First-principles data

r²SCAN+rVV10 gives ordered InTe0.5Se0.5 (No. 160) a reciprocal of the direction-averaged inverse hole effective mass of 0.102 m₀.